- LiCrVO3 in Imm2: r²SCAN volume per atom 9.0 Å^3/atom
- LuCuO2 in P63/mmc: GGA-PBE volume per atom 14.9 Å^3/atom
- UNiSi in Pnma: r²SCAN volume per atom 15.5 Å^3/atom
- CsCl-type GdCd: r²SCAN volume per atom 26.5 Å^3/atom